{"compound": "rhombohedral Hf3Zr9O4", "space_group": "R32, No. 155", "method": "r2SCAN+rVV10", "formation energy [eV per atom]": -1.54}
{"compound": "orthorhombic SrCu2SnSe4 (copper strontium tin selenide)", "space_group": "Ama2, No. 40", "method": "r2SCAN+rVV10", "formation energy [eV per atom]": -0.83}
{"compound": "MgGeN2", "space_group": "Pmc21", "method": "HSE", "formation energy [eV per atom]": -0.59}
{"compound": "cubic Pd6In2B", "space_group": "Fm-3m, No. 225", "method": "r²SCAN", "formation energy [eV per atom]": -0.53}
{"compound": "monoclinic Na2PbMgO4", "space_group": "P2/m, No. 10", "method": "GGA-PBEsol", "formation energy [eV per atom]": -1.69}
{"compound": "trigonal AgScS2", "space_group": "P3m1, No. 156", "system": "no spin", "method": "r2SCAN+rVV10", "formation energy [eV per atom]": -1.43}
{"compound": "BaThTe4", "space_group": "P21", "method": "r2SCAN+rVV10", "formation energy [eV per atom]": -1.49}
{"compound": "HgPt4S5", "space_group": "C2/c", "method": "r2SCAN+rVV10", "formation energy [eV per atom]": -0.45}
{"compound": "CaP3", "space_group": "P-1", "method": "r2SCAN+rVV10", "formation energy [eV per atom]": -0.77}
{"compound": "rhombohedral Ac2CCl2", "space_group": "R-3m, No. 166", "method": "r2SCAN+rVV10", "formation energy [eV per atom]": -1.57}
{"compound": "tetragonal NiPdZn2", "space_group": "I4/mmm, No. 139", "method": "r²SCAN", "formation energy [eV per atom]": -0.39}
{"compound": "LuBiTe", "space_group": "P4/nmm", "method": "rev-vdW-DF2", "formation energy [eV per atom]": -0.86}
{"compound": "orthorhombic NbNS", "space_group": "Pmmn, No. 59", "method": "r2SCAN+rVV10", "formation energy [eV per atom]": -1.05}
{"compound": "rhombohedral Sr4Pt4GeP3", "space_group": "R3, No. 146", "method": "r²SCAN", "formation energy [eV per atom]": -1.19}
{"compound": "trigonal Nb3TeCl7", "space_group": "P3m1, No. 156", "method": "r2SCAN+rVV10", "formation energy [eV per atom]": -1.53}
{"compound": "orthorhombic La2RuON2", "space_group": "Imm2, No. 44", "method": "GGA-PBE", "formation energy [eV per atom]": -1.51}
{"compound": "trigonal Y2ThRh9H3", "space_group": "P-3m1, No. 164", "method": "r²SCAN", "formation energy [eV per atom]": -0.57}
{"compound": "Sc3MoC4", "space_group": "Immm", "method": "r²SCAN", "formation energy [eV per atom]": -0.49}
{"compound": "monoclinic LuIn2F9", "space_group": "C2/c, No. 15", "method": "r²SCAN", "formation energy [eV per atom]": -3.30}
{"compound": "K2SnH2S3", "space_group": "Cm", "method": "r2SCAN+rVV10", "formation energy [eV per atom]": -0.75}
{"compound": "monoclinic BiGaO3", "space_group": "Pm, No. 6", "method": "r²SCAN", "formation energy [eV per atom]": -1.67}
{"compound": "orthorhombic KAlSiTe4", "space_group": "I222, No. 23", "method": "r2SCAN+rVV10", "formation energy [eV per atom]": -0.59}
{"compound": "monoclinic AgTa4S8", "space_group": "Pm, No. 6", "method": "r2SCAN+rVV10", "formation energy [eV per atom]": -1.12}
{"compound": "WC-type ruthenium monoboride", "method": "r²SCAN", "formation energy [eV per atom]": -0.36}
{"compound": "orthorhombic Ba3Ir4", "space_group": "Immm, No. 71", "method": "r²SCAN", "formation energy [eV per atom]": -0.24}
{"compound": "tetragonal NaN3 (sodium azide)", "space_group": "I4/mcm, No. 140", "method": "r²SCAN", "formation energy [eV per atom]": -0.09, "lab value": "NaN3 (R-3m): formation enthalpy 21.7 kJ/mol (298.15 K)"}
{"compound": "monoclinic CoAlV2O8", "space_group": "Cm, No. 8", "method": "r²SCAN", "formation energy [eV per atom]": -2.42}
{"compound": "tetragonal KMg2InP", "space_group": "P4/nmm, No. 129", "method": "r2SCAN+rVV10", "formation energy [eV per atom]": -0.47}
{"compound": "Ir2Pt", "space_group": "P-3m1", "method": "r²SCAN", "formation energy [eV per atom]": 0.02}
{"compound": "tetragonal HfCu", "space_group": "P4/nmm, No. 129", "method": "GGA-PBEsol", "formation energy [eV per atom]": -0.16}
{"compound": "monoclinic Li2CeBr2Cl4", "space_group": "C2/m, No. 12", "method": "r2SCAN+rVV10", "formation energy [eV per atom]": -2.05}
{"compound": "ScB12", "space_group": "Fm-3m", "method": "r²SCAN", "formation energy [eV per atom]": -0.23}